Formula & Theory & Remark & Energy barrier for Al interstitial or interstitialcy migration along [11-1] [eV] \\
\hline
Al diffusion along the Σ3(112)[1-10] symmetric tilt GB in fcc Ir & RPBE & the same calculation in r2SCAN missed its lab check; may depend on the cell's width & 2.70 \\